Simulation summary

an SnS-type monolayer of Si2SeTe (Si and Se above, Si and Te below) (coherent switching, fixed cell, transition state) was studied in r2SCAN+rVV10 (remark: not checked against measurements), where its shortest Si-Se bond distance (Si coordination number 5) equals 2.37 Å, its longest Si–Se bond length (5-fold coordinated Si) equals 3.32 Å, its shortest Si-Te bond distance (Si coordination number 5) equals 2.65 Å and its longest Si–Te bond length (5-fold coordinated Si) equals 3.22 Å.